Calculated properties

At the G0W0@ωB97X-D3(BJ)//ωB97X-D3(BJ) level, gaseous Si(CH2tBu)Cl3 (name: trichloro(neopentyl)silane) (remark: not checked against measurements) shows a binding energy of occupied level 17 (counted from the highest, with levels of like energy grouped) of 22.6 eV, a binding energy of occupied level 18 (counted from the highest, with levels of like energy grouped) of 25.3 eV, a binding energy of occupied level 19 (counted from the highest, with levels of like energy grouped) of 26.0 eV and a binding energy of occupied level 20 (counted from the highest, with levels of like energy grouped) of 26.3 eV.